Simulation summary

1. AgInAlSe4 in I-4: r2SCAN+rVV10 electric field gradient (EFG) V_zz at silver nuclei -0.79 ×10²¹ V/m², quadrupole asymmetry parameter for silver 0.00, electric field gradient (EFG) V_zz at indium nuclei -4.47 ×10²¹ V/m², quadrupole asymmetry parameter for indium 0.00, modulus of the indium nuclear quadrupole coupling e²Qq/h 83.5 MHz, highest zero-field quadrupole resonance frequency of the In nuclei 13.9 MHz
2. La2CoGaO6 (lanthanum cobalt gallium oxide) in #148: r2SCAN+U electric field gradient (EFG) V_zz at oxygen nuclei 8.17 ×10²¹ V/m², quadrupole asymmetry parameter for oxygen 0.07, modulus of the oxygen nuclear quadrupole coupling e²Qq/h 5.06 MHz, highest zero-field quadrupole resonance frequency of the O nuclei 1.52 MHz
3. Na3La2ScTe6 (sodium lanthanum scandium telluride) in #12: r2SCAN+rVV10 electric field gradient (EFG) V_zz at lanthanum nuclei 1.91 ×10²¹ V/m², quadrupole asymmetry parameter for lanthanum 0.15, modulus of the lanthanum nuclear quadrupole coupling e²Qq/h 9.49 MHz, highest zero-field quadrupole resonance frequency of the La nuclei 2.03 MHz, electric field gradient (EFG) V_zz at scandium nuclei -0.48 ×10²¹ V/m², quadrupole asymmetry parameter for scandium 0.41
4. Ca2La3Si3O13 in #176: r²SCAN electric field gradient (EFG) V_zz at calcium nuclei -3.59 ×10²¹ V/m², quadrupole asymmetry parameter for calcium 0.00, modulus of the calcium nuclear quadrupole coupling e²Qq/h 3.54 MHz, highest zero-field quadrupole resonance frequency of the Ca nuclei 0.758 MHz, electric field gradient (EFG) V_zz at lanthanum nuclei -14.5 ×10²¹ V/m², quadrupole asymmetry parameter for lanthanum 0.09